alpha-quartz SiO2 (space group P3221), C on Si's site next to F on O's site, charge 0, spin 1/2, about C1 symmetry, nucleus: O with 1 C at 1.34 Å and 1 Si at 1.60 Å, 1.34 Å from the atom with the most spin by hybrid DFT (HSE06) => isotropic ¹⁷O HFCC -41.1 MHz, ¹⁷O anisotropic hfi parameter (A∥ − a)/2 -15.5 MHz, ¹⁷O quadrupolar coupling constant C$_{Q}$ -10.2 MHz, EFG asymmetry parameter η 0.16, spin density integrated over the atom's Voronoi cell 0.090 electrons, net s-electron spin within the atom's projector augmented-wave sphere 0.004 electrons
polar orthorhombic HfO$_{2}$ (space group No. 29), Al atom occupying a Hf lattice site (AlHf), charge 0, spin 1/2, about C1 symmetry, nucleus: O with 3 Hf at 2.02 to 2.10 Å, 2.8 Å from the atom with the most spin by r2SCAN on HSE06 geometries (remark: a lower, rearranged state exists; the electron may be partly the host's own; in a test radical the isotropic part was over 25% off the all-electron value) => isotropic ¹⁷O HFCC -3.59 MHz, ¹⁷O anisotropic hfi parameter (A∥ − a)/2 -3.39 MHz